According to r²SCAN+U+rVV10, CsBaYAl2V8Si14O46 in P1 has a mean atomic volume of 18.0 Å3/atom.
At the DFT-HSE06 level, Sr4CuO5 in Cmcm shows a mean atomic volume of 16.1 Å3/atom.
At the r²SCAN+rVV10 level, La2Yb2Te5 in Pmc21 shows a mean atomic volume of 32.5 Å3/atom.
At the r²SCAN+rVV10 level, SbSiSe4 in R-3m shows a mean atomic volume of 24.1 Å3/atom.
According to DFT-r2SCAN, VCoP2 in P-3m1 (spin polarization neglected) has a mean atomic volume of 12.6 Å3/atom.
At the r²SCAN+rVV10 level, MoO2F2 in P63 shows a mean atomic volume of 16.2 Å3/atom.
At the r²SCAN+rVV10 level, MoNi2ZnP3 in P21/m shows a mean atomic volume of 13.7 Å3/atom.
According to rev-vdW-DF2, CuCdNb4Br4F24 in P-1 has a mean atomic volume of 17.0 Å3/atom.
According to r²SCAN+rVV10, PtRh2Se5 in C2/m has a mean atomic volume of 19.5 Å3/atom.
At the r²SCAN+rVV10 level, ScVAsSe2 in P2/m shows a mean atomic volume of 20.9 Å3/atom.
According to DFT-HSE06, NaInSnO4 in P21/c has a mean atomic volume of 12.3 Å3/atom.
At the DFT-PBEsol level, NiPd8B in C2/m shows a mean atomic volume of 13.6 Å3/atom.